Computed values

With r²SCAN, we obtain for a (100) slab of AgMgLi2 in Fm-3m, no. 225 a surface energy of 0.71 J/m2. With r²SCAN+rVV10, we obtain for the (111) surface of Sr3Ag8TiNb3O13 in C2 a surface energy of 1.24 J/m2. With r²SCAN, we obtain for a (100) slab of HfRu2Si in Fm-3m, no. 225 a surface energy of 2.70 J/m2. Calculations on a (110) slab of Mn2Bi2O7 in Fd-3m, no. 227 with r²SCAN+U (remark: may be polar) yield a surface energy of 0.74 J/m2. Calculations on a (0001) slab of molybdenum(III) oxide in R-3c, no. 167 with r²SCAN+U yield a surface energy of 1.52 J/m2. With r²SCAN, we obtain for a (120) slab of Be4HgTe5 in I-4, no. 82 a surface energy of 0.35 J/m2. With r²SCAN, we obtain for a (11-26) slab of Ni7Fe3Gd2 in R3m, no. 160 a surface energy of 1.82 J/m2. Calculations on a (210) slab of calcium peroxide in Pa-3, no. 205 with r²SCAN yield a surface energy of 0.88 J/m2. Calculations on the (10-13) surface of LiIrSe2 in P-3m1 with r²SCAN+rVV10 yield a surface energy of 0.81 J/m2. With r²SCAN, we obtain for the (101) surface of LiMn2B7 in Pm (no spin) a surface energy of 1.51 J/m2. Calculations on the (112) surface of CaCu4Cd2 in I4/mmm with r²SCAN yield a surface energy of 0.90 J/m2. Calculations on the (001) surface of Mo3Sb5Te2 in I4/mmm with r²SCAN+rVV10 yield a surface energy of 1.39 J/m2. Calculations on a (111) slab of SnGa3CdP5 in P1, no. 1 with r²SCAN+rVV10 yield a surface energy of 1.05 J/m2. With r²SCAN, we obtain for a (001) slab of BaSbTe3 in P2_12_12_1, no. 19 a surface energy of 0.32 J/m2. With r²SCAN+rVV10, we obtain for a (111) slab of tetragonal tungsten trioxide in P4/nmm, no. 129 a surface energy of 0.75 J/m2. With r²SCAN, we obtain for a (103) slab of IrCoMgS4 in Imma, no. 74 (NM calculation) a surface energy of 1.06 J/m2. Calculations on a (10-10) slab of AlBe4Pt in P6_3mc, no. 186 with r²SCAN yield a surface energy of 1.57 J/m2. With r²SCAN, we obtain for a (211) slab of Al2GeS in I-42d, no. 122 a surface energy of 0.84 J/m2. With r²SCAN, we obtain for a (0001) slab of PtCo2Na2Te6 in P-31m, no. 162 (NM calculation) a surface energy of 0.28 J/m2. With r²SCAN, we obtain for a (001) slab of Co5MnGe2 in P4/mmm, no. 123 a surface energy of 2.11 J/m2. Calculations on a (001) slab of Y4GeSi3O14 in Pm, no. 6 with r²SCAN yield a surface energy of 1.04 J/m2. Calculations on a (213) slab of CdCu2SiO4 in I-42m, no. 121 with r²SCAN (remark: perhaps lowered by a distortion) yield a surface energy of 0.61 J/m2. Calculations on a (11-3) slab of V3B8 in C2/m, no. 12 with GGA-PBEsol yield a surface energy of 2.80 J/m2. With r²SCAN+D4, we obtain for the (111) surface of (BF3)(CF4)2(SeF4) in P1 a surface energy of 0.08 J/m2.